Computed values

We ran r²SCAN on Mo3Ti in Cmcm, No. 63 (at the lattice parameters of TiV3) and found that its average distance from each atom to its closest neighbor is 2.615 Å and its Mo-site bond distance averaged over the first neighbor shell is 2.806 Å.
We ran PBEsol on CaHgBr2 in R-3m and found that its θD from the mean sound velocity is 98.38 K.
When Al2Fe7 in P-3m1, No. 164 is calculated with PBEsol, the unit-cell parameter a is 4.008 Å, the c-axis length is 7.333 Å, the density is 7.243 g/cm^3 and the average distance from each atom to its closest neighbor is 2.395 Å.
We ran r²SCAN on Zn4CdSeTe4 in R3m, No. 160 and found that its harmonic mean of the directional hole effective masses is 0.306 m0.
We ran PBEsol on CoAlF6 in R-3, No. 148 (remark: without LO-TO splitting) and found that its ω_max(Γ) is 641 cm^-1.
When LaSeO3F in P-1, No. 2 (uniaxial strain ∥ [001]: -1.5%) is calculated with r2SCAN+D4, the calculated Eg (direct) is 4.720 eV.
We ran rVV10 on TeSe2 in C2 (-2% uniaxial strain along [010]) (remark: doubtful: it relaxed to a cell whose proportions differ from the given one's by over 8%) and found that its lowest zone-center optical phonon frequency (negative if imaginary) is 94.43 cm^-1.
When Ca3SeC3 in Cmmm, No. 65 (uniaxial strain ∥ [010]: +0.5%) is calculated with PBEsol+D4, the strain energy per atom is 0.256 meV/atom and the σ (uniaxial, tension positive) is 0.808 GPa.